DFT results

Formula & Space group & Case & Theory & Remark & Ionisation energy [eV] \\
\hline
CsCaSbBr$_6$ & P312, trigonal & (11$\bar{2}$0) surface plane, 3.7-Å-thick slab & HISS & - & 7.1 \\
Ag$_2$TlAsS$_4$ & I222, orthorhombic & (010) surface plane, 10.2-Å-thick slab & WC & - & 5.1 \\
Na4SnSe4 & P-421c & (001) surface, 7.3 Å film & PBEsol & - & 5.7 \\
ScInS$_3$ & - & $\mathrm{V_{S}}^{0}$ defect (next to 1 In and 2 Sc) in a sheet, calculated in a cell of 20 atoms & HSE12 & doubtful & 6.8 \\
Cs$_2$CuAuI$_6$ & I4/mmm, tetragonal & (100) surface plane, 16.1-Å-thick slab & HSE06 & - & 6.4 \\
zinc metagermanate ilmenite & - & (10$\bar{1}$1) surface plane, 4.1-Å-thick slab & LDA & - & 6.4 \\
Hf2PtSe4Te2 & - & neutral Pt-on-Se antisite (site 3 of 4) in a sheet, 27-atom cell & PBEsol & doubtful & 4.9 \\
Mg$_2$Zn$_3$Te$_5$ & I$\bar{4}$m2, tetragonal & (100) surface plane, 4.4-Å-thick slab & HSE12 & - & 6.3 \\
Cs$_2$ThCl$_6$ & Fm$\bar{3}$m, cubic & (111) surface plane, 18.5-Å-thick slab & PBEsol & - & 7.1 \\
ScSbTe$_3$ & Pnma, orthorhombic & (010) surface plane, 6.3-Å-thick slab & r2SCAN & - & 5.3 \\
Gd2S3-type Y2O3 & Pnma & (001) surface, 6.4 Å film & HSEsol & - & 8.3 \\
Ga$_3$AlP$_2$Sb$_2$ & R3m, rhombohedral & (11$\bar{2}$0) surface plane, 6.1-Å-thick slab & BEEF-vdW & - & 5.2 \\
SrAg$_2$GeS$_4$ & Pmn2$_1$, orthorhombic & (010) surface plane, 13.0-Å-thick slab & r2SCAN & - & 5.8 \\
Al$_2$Se$_3$ (aluminum selenide) & Imm2, orthorhombic & (110) surface plane, 7.3-Å-thick slab & HSE06 & - & 6.9 \\
Na$_2$SrO$_2$ & P$\bar{3}$m1, trigonal & (11$\bar{2}$0) surface plane, 5.6-Å-thick slab & r2SCAN+D3(BJ)-ATM & - & 3.6 \\
Mg$_2$GeO$_4$ (magnesium orthogermanate) & Pbam, orthorhombic & (010) surface plane, 9.0-Å-thick slab & r2SCAN & - & 6.7 \\
MgCdZn$_2$Te$_4$ & R3m, rhombohedral & (11$\bar{2}$0) surface plane, 11.0-Å-thick slab & r2SCAN & - & 5.6 \\
CdO (cadmium oxide) & I4/mcm, tetragonal & (100) surface plane, 7.6-Å-thick slab & PBEsol & - & 5.1 \\
AgBi2S3F & P21/m & (010) surface, 5.9 Å film & r2SCAN & - & 5.3 \\
SrHgO$_2$ & R$\bar{3}$m, rhombohedral & (11$\bar{2}$0) surface plane, 11.5-Å-thick slab & HLE17 & - & 5.7 \\
CdIn$_4$As$_4$Se & R3m, rhombohedral & (11$\bar{2}$0) surface plane, 6.5-Å-thick slab & HSE06 & - & 5.4 \\
MgCd2ZnS4 & R3m & (11-20) surface, 4.0 Å film & WC & - & 6.1 \\
Sr4CaS5 & I4/mmm & (100) surface, 6.3 Å film & mBEEF & - & 4.1 \\
ZrTiO4 & P-421m & (100) surface, 11.8 Å film & LDA & - & 7.7 \\